DFT results

## bare monoclinic HfO2(001), F atom (in F5W; bonded to W, and to Hf of the surface; F-W 1.93 Å, F-surface Hf 2.39 Å) of reacted WF6 (split into F5OW (with O from the slab, on Hf) and F (on Hf)), coverage 0.95 per nm²
r2SCAN ΔSCF on r2SCAN+rVV10 geometries results
remark: not checked against measurements; the surface is metastable, as it has a lower form; other products may be lower
core-level F 1s binding-energy shift (relative to F bonded to W in gaseous WF6): -0.98 eV
initial-state part of the F 1s shift (relative to F bonded to W in gaseous WF6): 0.23 eV
final-state (screening) part of the F 1s shift (relative to F bonded to W in gaseous WF6): -1.21 eV

## low quartz (silica), P–F defect pair (P(Si)–F(O)), charge -2, atom: F with 1 Si at 1.71 Å, part of the defect
r2SCAN ΔSCF results
remark: such values missed their lab check, which had only other elements
core-level F 1s binding-energy shift (relative to F on O's site at charge +1): -7.72 eV
initial-state part of the F 1s shift (relative to F on O's site at charge +1): -7.27 eV
final-state (screening) part of the F 1s shift (relative to F on O's site at charge +1): -0.45 eV